First-principles data

| Formula | Symmetry | System | Functional | Remark | Result |
|---|---|---|---|---|---|
| cassiterite (SnO2) | - | vacancy on the O sublattice (VO), charge +1, spin 1/2, about C2v symmetry, nucleus: Sn with 6 O at 2.06 to 2.08 Å, 3.76 Å from the atom with the most spin, mean of 2 alike | DD-PBE0 on HSE06 geometries | the isotropic part lacks core polarization | isotropic ¹¹⁹Sn hyperfine coupling a -169 MHz; axial ¹¹⁹Sn hyperfine coupling b (A∥ = a + 2b) -0.62 MHz |
| diamond cubic Si | Fd-3m | Al on Si's site next to Ga on Si's site, charge -1, spin 1/2, about C3v symmetry, nucleus: Si with 4 Si at 2.35 to 2.36 Å, 5.83 Å from the atom with the most spin, mean of 3 alike | hybrid DFT (HSE06) | the isotropic part lacks core polarization | isotropic ²⁹Si hyperfine coupling a -9.23 MHz; axial ²⁹Si hyperfine coupling b (A∥ = a + 2b) -1.74 MHz |
| Nb(110) bearing 0.8 terrace F per nm² | - | etch step *NbF3 + *F → NbF4(g) (the Nb is an adatom, and takes F from the terrace), surface area of 1.23 nm² per cell | r2SCAN+rVV10 | not checked against measurements | reaction energy (to the adsorbed products, before desorption) 0.59 eV; reaction energy (to the adsorbed product in its lowest form found) 0.09 eV |
| gadolinium-doped wurtzite Al0.75Sc0.25N (2.08% of cation sites) | - | stress-free, single Al35Sc12GdN48 special quasirandom structure, lowest-barrier path found without constraints for polarization reversal in 48 formula units | DFT-LDA | not checked against measurements | switching barrier 69.4 meV per formula unit |